First-principles data

- BaGe2P2 (space group P42mc): DFT-HSE06 computed E_gap 1.24 eV
- PtGeS (space group P213): G0W0 with spin-orbit coupling computed E_gap 1.52 eV
- BaPt3Si (space group P4mm): DFT-PBEsol computed E_gap 0.00 eV
- chalcopyrite CuBTe2: DFT-HSE06 computed E_gap 1.81 eV